First-principles data

[r2SCAN, of the electrons alone, at long wavelengths] Nd14O39S12Ti15 (Cmm2): index of refraction = 2.436, double refraction = 0.048
[HSE] Rb2WN2F2 (Fmm2): theoretical bandgap = 1.34 eV
[r2SCAN+rVV10] NaP2S6Sb (P2_1): cell volume per atom = 22.6 Å³/atom
[r2SCAN+rVV10] BiCdPRa (P4/nmm): fraction of incident solar radiation absorbed by a flat surface = 53 %, −ε_1/ε_2 at 633 nm = 0.00, 633 nm reflectivity = 29 %